Simulation summary

## Zr3Mn2Ga6 [Pmmn], neutral Mn vacancy, at the Mn-rich extreme
r2SCAN results
formation energy before relaxation: 1.75 eV
total magnetic moment change ΔM: 2.7 μ_B